Computed values

Crystal & Symmetry & Case & Functional & Remark & Result & experimental value \\
\hline
24R-carborundum & R3m & (11-20) facet, SiC-terminated, with SiC beneath, from the bulk band edges & r²SCAN & - & E_vac − E_CBM 4.05 eV & SiC (4H, P63mc): electron affinity 3.1 eV \\
Ba2 Hf3 O8 & C2/m & (100) facet, Ba-terminated, with 4 O beneath & r²SCAN & - & outward displacement of the outermost Ba atoms relative to the slab centre -0.27 Å & - \\
D019 Ni3In & - & (10-11) facet, terminated by 2 Ni, with NiIn beneath & r²SCAN & - & outward displacement of the outermost Ni atoms relative to the slab centre -0.22 Å & - \\
Cu1 Fe1 Mn1 S4 & P4_122 & (100) facet, terminated by 2 S, with 2 Mn beneath and, on the other side, Cu2MnFeS4-terminated, with 2 S and 2 Fe beneath & r²SCAN & - & mean surface energy γ 0.70 J m⁻²; mean direction-averaged surface stress (tensile positive) 0.3 N/m & - \\
Mo1 W3 & P4/mmm & (110) facet, terminated by 2 W, with WMo beneath & r²SCAN & - & WF 4.18 eV & - \\
As3 Ga4 Sb1 & P-43m & - & r2SCAN+rVV10 & - & convex hull distance ΔE_hull 29 meV per atom; cohesive energy E_c 3.37 eV per atom; density ρ 5.42 g cm⁻³; ΔH_f (incl. SOC) -0.353 eV per atom & - \\
CsSbF6 (caesium hexafluoroantimonate) & R-3 & oxygen-on-fluorine substitution (O(F)) & r2SCAN with HSE06 band edges & - & transition level ε(+1/0) measured from the VBM 1.83 eV; transition level ε(+1/0) measured down from the CBM 6.02 eV; transition level ε(0/-1) measured from the VBM 5.13 eV; transition level ε(0/-1) measured down from the CBM 2.72 eV & - \\
Al1 B6 O18 Sr6 Y1 & R-3 & missing boron atom (v(B)) & r2SCAN with HSE06 band edges & - & luminescence band width at 300 K for capture of an electron by the defect with charge -2 0.72 eV & - \\
Mg3 N4 Sr1 Ti1 & I4_1/a & aluminum-on-magnesium substitution (Al(Mg)), Wyckoff position 16f (0.02, 0.41, 0.06) & r2SCAN with HSE06 band edges & - & photoluminescence linewidth at 300 K for recombination of a valence-band hole with the defect in charge state 0 0.50 eV & - \\
As1 Cu1 Ge1 Zr1 & P4/nmm & (100) facet, As1 Cu1 Ge1 Zr1-terminated, with As1 Cu1 Ge1 Zr1 beneath & r²SCAN & - & mean tensile surface stress (τ_11 + τ_22)/2 1.1 N/m & - \\
Ge0.622Zn0.378Te & R3m & random mixed crystal & r2SCAN+rVV10 & The semilocal gap was 0.06 eV narrower at other k-points than at the end members' valleys, so the gap is too wide by about that & avg. NN spacing (Ge–Te) 2.80 Å; avg. NN spacing (Zn–Te) 2.60 Å & - \\
BeAl2SiN4 & I-42m & (110) surface, ending in BeSiN2 over Al2N2, from the bulk band edges & r²SCAN & - & E_vac − E_CBM 3.23 eV & - \\
Gd5 Ir2 & C2/c & (001) facet, GdIr-terminated, with Gd beneath & r²SCAN & - & mean tensile surface stress (τ_11 + τ_22)/2 0.9 N/m & - \\
Fe1 S1 Sb1 & P2_1/c & arsenic-on-sulfur substitution (As(S)), growth conditions most conducive to defect formation & r2SCAN with HSE06 band edges & - & formation energy with the Fermi level at midgap -0.07 eV & - \\
InGaZnO4 & P2/m & N on O's site next to a vacancy of Ga, an ordered alloy & r²SCAN & the host may rearrange around N_O–v_Ga(+2); the host may rearrange around N_O–v_Ga(+1) & transition level ε(+2/+1) measured from the VBM 1.05 eV & - \\
Eu2Cu(SO4)2(TeO3)2 & P-1 & (001) surface, ending in half a plane of Cu over O & r²SCAN & - & mean tensile surface stress (τ_11 + τ_22)/2 0.1 N/m & - \\
TlFe2Se2 & Cmcm & (021) surface, ending in half a plane of Fe over Se, from the bulk band edges & HSE & - & ionization energy 4.32 eV & - \\
BaNiO2 & Cmcm & (010) surface, ending in Ba over 2 O, from the bulk band edges & HSE & - & ionization energy 2.85 eV & - \\
In8 La2 Rh1 & P4/mmm & (100) facet, terminated by 5 In, with La2RhIn3 beneath & r²SCAN & - & WF 4.17 eV & - \\
Br6 Na2 Pa1 & P4_2/mnm & - & r2SCAN+rVV10 & - & net magnetization 0.039 T & - \\
Zn4Te3Se & P-43m & N on Te's site, in the growth that favours it most & r2SCAN+rVV10 with HSE06 band edges & - & formation energy with the Fermi level at midgap 1.55 eV & - \\
Ca2FeO3Cl & P4/nmm & (100) surface, ending in Ca2FeO3Cl over Ca2FeO3Cl & r2SCAN+U & - & outward displacement of the outermost Fe atoms relative to the slab centre -0.08 Å; outward displacement of the outermost Cl atoms relative to the slab centre 0.12 Å & - \\
Mo1 N4 Ti3 & Pm-3m & (110) facet, terminated by a half layer of Ti2N2, with TiMoN2 beneath & r²SCAN & - & WF 3.20 eV & - \\
GeS (germanium(II) sulfide) & Pnma & - & r2SCAN+rVV10 & - & exfoliation energy 29.5 meV/Å^2; exfoliation energy per atom 118 meV per atom; monolayer ionization energy 5.33 eV; E_vac − E_CBM (monolayer) 3.35 eV; layer thickness between outermost atomic planes 2.60 Å & - \\